First-principles data

formula, space group, case, functional, remark, result
Cs2AgCoI5Cl, Cm, -, r2SCAN meta-GGA, -, volume 38.7 Å³/atom
Cu2ZnSnO4, C2/m, "neutral antisite Zn on the Sn sublattice (ZnSn), 32-atom cell, from the pure elements", GGA-PBEsol, -, defect formation energy 1.87 eV
ordered SrS0.2Se0.8, I4/mmm, "(100) surface plane, 4.4 Å film", HSE06 hybrid DFT, -, mean distance to the nearest neighbour 2.905 Å; distance between the film's outermost nuclei 2.515 Å; shortest distance between two atoms 2.816 Å
Ag2HgGeSSe3, Cm, "(010) surface plane, 16.6 Å film", MS-B86bl, doubtful: it includes the strain energy of another functional's geometry, surface energy 0.11 J/m2
W3Mo3RuIr, R3, -, r2SCAN meta-GGA, -, lattice constant a 7.037 Å; lattice constant c 8.606 Å
BaAu5, P6/mmm, "(10-10) surface plane, 16.0 Å film", GGA-PBEsol, -, work function 4.53 eV
ZrAgAl, Cmcm, "(100) surface plane, 9.3 Å film", r2SCAN+SOC, -, surface energy 1.61 J/m2
Ti3TaCo8, P-4m2, -, r2SCAN meta-GGA, doubtful, density of states within about 0.4 eV of the Fermi level 1.152 states/eV per atom; spin polarisation near the Fermi level -23.93 %; largest spin moment on one atom 1.315 μB
YLuCl2Br4, C2, -, PET-MAD-S 1.6+D3(BJ) (machine-learned potential), -, volume 33.0 Å³/atom
MgS2O7, P-1, "Au dopant on a Mg site (AuMg) (site 1 of 2), 1 in 4", PBEsol+D3, -, net spin moment of the cell 1 μB; largest spin moment on one atom 0.558 μB
CsSrF3, P4/mbm, "neutral F vacancy (VF) (4-fold site), 40-atom cell", r2SCAN+D3(BJ), -, net spin moment of the cell 1 μB; largest spin moment on one atom 0.029 μB
ordered V3Sn0.5Ge0.5, Pm-3, "Si dopant on a Ge site (Si_Ge), 1 in 4", GGA-PBEsol, -, density of states within about 0.4 eV of the Fermi level 1.276 states/eV per atom